| crystal | space group | case | method | formation energy per atom [eV per atom] | measured |
|---|---|---|---|---|---|
| ordered ZnTe0.2Se0.8 | I-4m2, no. 119 | - | r2SCAN+rVV10 | -0.76 | - |
| MnGa4 | Im-3m | - | r2SCAN+rVV10 | -0.14 | - |
| Fe6Ga2C | P4/mmm | - | DFT (r2SCAN) | -0.01 | - |
| Sb4S3 | R-3m, no. 166 | - | rev-vdW-DF2 | -0.18 | - |
| palladium indium oxide Pd2InO4 | I41/a, no. 88 | - | DFT (r2SCAN) | -1.02 | - |
| copper vanadium oxide Cu7V6O19 | P-1, no. 2 | - | r2SCAN+U+rVV10 | -1.75 | - |
| copper mercury gallium sulfide CuHg2GaS4 | I-42m, no. 121 | spin-unpolarized | hybrid DFT (HSE06) | -0.47 | - |
| titanium telluride Ti5Te4 | I4/m, no. 87 | - | r2SCAN+rVV10 | -0.80 | - |
| TmTe | Fm-3m | - | r2SCAN+rVV10 | -1.39 | - |
| Zn4Sn3MoP16O48 | P1 | - | DFT (r2SCAN) | -2.10 | - |
| zirconium tantalum carbide ZrTa2C2 | Immm, no. 71 | - | DFT (r2SCAN) | -0.77 | - |
| Ti2PtAl3 intermetallic | Cmmm, no. 65 | - | DFT (r2SCAN) | -0.72 | - |
| barium calcium chromium oxide Ba17Ca9CrO27 | Cm, no. 8 | - | PBE0 | -2.61 | - |
| Zr3N4 (zirconium(IV) nitride) | Pnma, no. 62 | - | r2SCAN+D4 | -1.88 | - |
| Na2Ba2FeTi3Si4O18 | P1, no. 1 | - | r2SCAN+U | -3.05 | - |
| strontium molybdenum telluride SrMo6Te6 | P-6, no. 174 | - | DFT (r2SCAN) | -0.55 | - |
| V16PSe15 | Cm, no. 8 | - | DFT (r2SCAN) | -1.03 | - |
| chromium rhodium nitride Cr3RhN | Pm-3m, no. 221 | - | DFT (r2SCAN) | -0.34 | - |
| cesium zinc bromide CsZnBr3 | C2/c, no. 15 | - | r2SCAN+rVV10 | -1.45 | - |
| lanthanum iridium germanide La2IrGe2 | C2/m, no. 12 | - | DFT (r2SCAN) | -0.93 | - |
| Ca16InV15O48 | P-1 | - | r2SCAN+U | -2.91 | - |
| tetragonal magnesium orthotitanate | - | - | r2SCANh | -3.19 | Mg2TiO4 (Fd-3m): formation enthalpy = -2163.3 kJ/mol (298 K) |
| RhPd3 intermetallic | I4/mmm, no. 139 | - | DFT (r2SCAN) | 0.06 | - |
| indium protactinium oxide InPaO4 | I41/amd, no. 141 | - | DFT (r2SCAN) | -2.96 | - |